With vdW-DF2, we obtain for FeCoSi in Pnma, no. 62 (remark: doubtful: it includes the strain energy of another functional's geometry) a formation energy per atom of -0.08 eV/atom.

With mBEEF, we obtain for YCuAl in P-62m (remark: doubtful: it includes the strain energy of another functional's geometry) a formation energy per atom of -0.52 eV/atom.

With HSE06, we obtain for Zr<sub>2</sub>Nb<sub>2</sub>C<sub>3</sub> in R-3m, no. 166 (remark: doubtful: it includes the strain energy of another functional's geometry) a formation energy per atom of -0.73 eV/atom.

Calculations on MgZrRhIn in F-43m, no. 216 with r²SCAN yield a formation energy per atom of -0.55 eV/atom.

Calculations on TaPt<sub>4</sub> in I4/m, no. 87 with HSE06 (remark: doubtful: it includes the strain energy of another functional's geometry) yield a formation energy per atom of -0.68 eV/atom.

With LDA, we obtain for Cd4HgSTe4 in R3m (remark: doubtful: it includes the strain energy of another functional's geometry) a formation energy per atom of -0.33 eV/atom.

Calculations on Ca2Pt2GaSn3 in Cm with PET-MAD-S 1.6 (machine-learned potential) yield a formation energy per atom of -0.80 eV/atom.

With HSE06+D3(BJ), we obtain for a 2D form of W<sub>2</sub>Mo<sub>3</sub>S<sub>9</sub>Se in Cm, no. 8 (1 ML) (remark: doubtful: it includes the strain energy of another functional's geometry) a formation energy per atom of -0.87 eV/atom.

Calculations on ordered HfTe<sub>0.25</sub>Se<sub>0.75</sub> in C2, no. 5 with PET-OMat-S (machine-learned potential) yield a formation energy per atom of -0.96 eV/atom.

Calculations on ZnPb3S4 in Pm-3m with r²SCAN yield a formation energy per atom of -0.52 eV/atom.

With SevenNet-l3i5+D3(BJ) (machine-learned potential), we obtain for a 2D form of MgS<sub>2</sub>C<sub>2</sub>O<sub>6</sub>F<sub>6</sub> in R-3, no. 148 (1 ML) a formation energy per atom of -1.69 eV/atom.

With HSE06, we obtain for Rb2NaLiCu2As2 in Pm a formation energy per atom of -0.45 eV/atom.

With WC, we obtain for Y<sub>4</sub>Ag in I4/mmm, no. 139 (remark: doubtful: it includes the strain energy of another functional's geometry) a formation energy per atom of -0.09 eV/atom.

Calculations on AgSbHF5 in I4mm with SevenNet-0 (machine-learned potential) yield a formation energy per atom of -1.60 eV/atom.

With r²SCAN, we obtain for Mg<sub>4</sub>La<sub>3</sub>Ag<sub>4</sub> in Immm, no. 71 (remark: doubtful: it includes the strain energy of another functional's geometry) a formation energy per atom of -0.24 eV/atom.

With PET-OMAD-S (machine-learned potential), we obtain for Li2CdSiTeSe3 in Cm a formation energy per atom of -0.72 eV/atom.

Calculations on ScBi<sub>3</sub>Se<sub>4</sub>TeS in Cm, no. 8 with LDA (remark: doubtful: it includes the strain energy of another functional's geometry) yield a formation energy per atom of -0.62 eV/atom.

With LDA, we obtain for PdNi<sub>5</sub> in P-62m, no. 189 (remark: doubtful: it includes the strain energy of another functional's geometry) a formation energy per atom of 0.08 eV/atom.

Calculations on MgZn<sub>5</sub>SSe<sub>5</sub> in Pm, no. 6 with WC (remark: doubtful: it includes the strain energy of another functional's geometry) yield a formation energy per atom of -0.78 eV/atom.

With BEEF-vdW, we obtain for Ta2WMn in Pmma a formation energy per atom of -0.14 eV/atom.

With GGA-PBEsol, we obtain for PbSn2SSe2 in I4/mmm a formation energy per atom of -0.48 eV/atom.

Calculations on Ba<sub>4</sub>Ca<sub>5</sub>Se<sub>3</sub>Te<sub>6</sub> in C2, no. 5 with LDA yield a formation energy per atom of -1.81 eV/atom.

With OFR2, we obtain for Ag<sub>2</sub>In in Cmcm, no. 63 (remark: doubtful: it includes the strain energy of another functional's geometry) a formation energy per atom of -0.05 eV/atom.

With AM05, we obtain for ordered AlP<sub>0.2</sub>As<sub>0.8</sub> in Imm2, no. 44 (remark: doubtful: it includes the strain energy of another functional's geometry) a formation energy per atom of -0.42 eV/atom.

With GGA-PBEsol, we obtain for CsKNa2Te2 in P-3m1 a formation energy per atom of -0.98 eV/atom.

Calculations on Tl3AsSe3 in R3m with LDA (remark: doubtful: it includes the strain energy of another functional's geometry) yield a formation energy per atom of -0.19 eV/atom.

Calculations on Au5In2 in C2/c with mBEEF (remark: doubtful: it includes the strain energy of another functional's geometry) yield a formation energy per atom of -0.17 eV/atom.

Calculations on Cr<sub>2</sub>MoCo<sub>5</sub> in Cmmm, no. 65 with HSE06 yield a formation energy per atom of 0.95 eV/atom.

With optB88-vdW, we obtain for BaAgBiS₃ in P2₁/m (remark: doubtful: it includes the strain energy of another functional's geometry) a formation energy per atom of -1.06 eV/atom.

With r²SCAN, we obtain for Cd2Ge2PAs3 in C2 (remark: doubtful: it includes the strain energy of another functional's geometry) a formation energy per atom of -0.16 eV/atom.

With HSE06, we obtain for SrAu<sub>3</sub>Ga in P4/nmm, no. 129 (remark: doubtful: it includes the strain energy of another functional's geometry) a formation energy per atom of -0.55 eV/atom.

With HSE06, we obtain for Sr<sub>2</sub>NH in R-3m, no. 166 (remark: doubtful: it includes the strain energy of another functional's geometry) a formation energy per atom of -0.61 eV/atom.